We ran vdW-DF-C09 on Ba2ZrSnO6 (P4/mmm) and found that its conduction-band effective mass is 0.38 m0.